- A15 Mo3Al (Pm-3n, No. 223), In substitutional on Al (InAl), 1 of 8 replaced: DFT (PBEsol) DOS near E_F (about ±0.4 eV) 0.447 states/eV per atom
- Ag2HgGeSSe3(010) (Cm, No. 8), 4.1 Å thin film: r2SCAN meta-GGA ionization energy 6.00 eV
- TaSiGe (P3_112, No. 151): HSE06 hybrid DFT theoretical band-gap energy 0.00 eV [experimental value: TaSiGe (phase not stated): band gap = 0 eV (metallic, no gap)]
- In3AlO6 (P-6m2, No. 187): HSE06 hybrid DFT theoretical widest gap in the density of states around E_F 2.780 eV, theoretical HOMO-LUMO gap 2.780 eV